First-principles data

At the TPSS level, TiV3Mo2Ru2N4 (C2) (remark: doubtful: it includes the strain energy of another functional's geometry) shows an enthalpy of mixing ΔH_mix from the Imm2 end members Ti2MoRuN2 and V2MoRuN2 of 7.012 meV/atom.